First-principles data

According to r2SCAN+rVV10, the band of the bend of OH bonded to Si (mixed with the motion of the slab's own bonds; the higher in wavenumber of 2 such; one mode per cell) on dehydrated a-SiO2 with 1.4 free OH groups per nm² and strained, exposed Si atoms (cell area 1.5 nm²) (remark: not checked against measurements; one small patch, and a learned potential made the glass) has a surface-normal component of the infrared intensity per cell of 89 km/mol.